[r2SCAN+U] BaGd2CoO5 (Immm, #71): calculated minimum direct band gap = 2.35 eV
[HSE06 hybrid DFT] NaMn2SbTe (I41md, #109): net magnetic moment μ = 0.0 μB/atom
[HSE06 hybrid DFT] IrTeI (P3m1, #156): calculated minimum direct band gap = 1.79 eV, calculated energy gap including spin-orbit interaction = 1.26 eV
[r2SCAN+rVV10] RbTe (P-62m, #189): bulk elastic modulus = 14 GPa
[r2SCAN+U] KCdCrF5 (Pmmm, #47): largest atom-resolved magnetic moment = 2.93 μB, saturation magnetic polarisation J_s = 0.00 T, energy of the lowest non-ferromagnetic order relative to the ferromagnetic state = -21 meV per magnetic atom
[r2SCAN meta-GGA] MgThF6 (R-3): ΔH_f = -4.1 eV atom⁻¹
[r2SCAN meta-GGA] LaCu2Ag3 (P6/mmm, #191), element: H: avg. E_bind of interstitial H = 0.16 eV atom⁻¹, volumetric strain ΔV/V_0 due to filling with H = 2.2 %, hydrogen uptake in atoms per formula unit = 1, ΔE vs. competing phases (H-filled host) = 131 meV atom⁻¹, magnitude of the volume change per added H atom = 2.5 Å3
[r2SCAN+U] BeCoF6 (R-3, #148): ΔH_f = -2.3 eV atom⁻¹